DFT results

Q: What does DFT (r2SCAN) give for an O atom (bonded to 2 In and 2 Zn; 2.67 Å from the defect) at an O vacancy holding two H (charge 0; as two H on metals; the missing O was bonded to 4 In; nearest metals In at 2.2 Å, In at 2.3 Å, In at 2.4 Å, In at 2.8 Å and Zn at 3.0 Å) in amorphous In-Ga-Zn oxide (In:Ga:Zn = 2:1:3) (remark: not checked against measurements; a learned potential made the glass; with the core hole its sign may differ)?
A: The initial-state O 1s binding-energy shift (relative to its element's mean in the defect-free film) is 0.05 eV and the initial-state O 1s binding-energy shift (relative to the same atom without the defect) is 0.33 eV.

Q: What does DFT (r2SCAN) give for an O atom (bonded to 1 In and 2 Ga; 3.34 Å from the defect) at an O vacancy (charge 0; the missing O was bonded to 3 Ga; nearest metals Ga at 1.5 Å, Ga at 1.6 Å, Ga at 2.6 Å, In at 3.1 Å and Ga at 3.4 Å) in amorphous In-Ga mixed oxide with a molar In-to-Ga ratio of 1:2 (remark: not checked against measurements; a learned potential made the glass; with the core hole its sign may differ)?
A: The initial-state O 1s binding-energy shift (relative to its element's mean in the defect-free film) is 0.27 eV and the initial-state O 1s binding-energy shift (relative to the same atom without the defect) is -0.15 eV.